DFT results

Within TASK, AlB2PAs2 in Imm2, #44 (+2.4% uniaxial strain parallel to [010]) is found to have a calculated band gap of 1.28 eV.